We ran HSE06 hybrid DFT on yttrium replacing scandium (Y_Sc) (next to 2 Hf and 10 Sc) in Sc7Hf2 (P-31m) (with 4.76% yttrium) and found that its density of states within about 0.4 eV of the Fermi level is 1.123 states/eV per atom. When La2CoCuC (P4/mmm) is calculated with DFT (PBEsol), the density of states within about 0.4 eV of the Fermi level is 0.619 states/eV per atom. When neutral titanium on the aluminum site (Ti_Al) in TiAgAl2 (P4/mmm) (supercell size: 32 atoms) is calculated with HSEsol, the density of states within about 0.4 eV of the Fermi level is 0.385 states/eV per atom. We ran GFN1-xTB (tight binding) on a neutral vacancy on the sulfur sublattice (V_S) (site 4 of 8) in ZrWMo2S8 (P3m1) (supercell size: 36 atoms) (remark: doubtful: it relaxed to a cell whose proportions differ from the given one's by over 8%) and found that its density of states within about 0.4 eV of the Fermi level is 0.277 states/eV per atom.